Ni2AuIn2 (space group P3m1), Pt substituting for Au (6-fold site), 1 in 6
functional: HSE06
density of states N(E) averaged over approximately EF ± 0.4 eV: 0.403 states/eV per atom

VCo3 (space group Pm-3m), Hf substituting for V, 1 in 8
functional: LDA
density of states N(E) averaged over approximately EF ± 0.4 eV: 1.106 states/eV per atom

Pd₉CuSn₂ (space group P4/mmm, #123), Ni incorporated on the Pd sublattice (site 1 of 4), 1 out of 18
functional: PBEsol
density of states N(E) averaged over approximately EF ± 0.4 eV: 0.824 states/eV per atom
spin polarization near the Fermi level: -11.18 %
M_tot per cell: 1.47 μ_B
highest spin magnetic moment among all atomic sites: 0.735 μ_B

LuPdSn (space group P31m, #157), Sc incorporated on the Lu sublattice, 1 out of 9
functional: BEEF-vdW
density of states N(E) averaged over approximately EF ± 0.4 eV: 0.414 states/eV per atom

TiCo₂Pt (space group P4₂/mmc, #131)
functional: r2SCAN
remark: doubtful
density of states N(E) averaged over approximately EF ± 0.4 eV: 0.514 states/eV per atom
spin polarization near the Fermi level: -81.09 %
highest spin magnetic moment among all atomic sites: 1.427 μ_B

RuB2 (space group Pmmn), Al substituting for B, 1 in 16
functional: r2SCAN
density of states N(E) averaged over approximately EF ± 0.4 eV: 0.248 states/eV per atom

anti-CdI2-type Ti2O (space group P-3m1)
functional: r2SCAN+D3(BJ)-ATM
density of states N(E) averaged over approximately EF ± 0.4 eV: 0.361 states/eV per atom

Ba₄C₄BrCl (space group C2, #5)
functional: r2SCAN
remark: doubtful: the average over energy may be far from the value at the Fermi level itself, and can even change the other way
density of states N(E) averaged over approximately EF ± 0.4 eV: 0.364 states/eV per atom

Hf₂Ta₃V₂C₇ (space group R3m, #160), P incorporated on the C sublattice (site 3 of 7), 14.3% P-doped
functional: HSE12s
density of states N(E) averaged over approximately EF ± 0.4 eV: 0.332 states/eV per atom

Ti₂NbSn (space group Ama2, #40)
functional: optB88-vdW
density of states N(E) averaged over approximately EF ± 0.4 eV: 1.393 states/eV per atom

La₈Si₅As (space group I4̄, #82), neutral Xe interstitial, 28-site supercell
functional: r2SCAN
density of states N(E) averaged over approximately EF ± 0.4 eV: 0.670 states/eV per atom

CaAgAu3P2 (space group Amm2)
functional: HSE06
density of states N(E) averaged over approximately EF ± 0.4 eV: 0.128 states/eV per atom